Computed values

monoclinic RbAs$_3$F$_{10}$ [Cm] by r²SCAN => magnetization M 0.00 μ_B/atom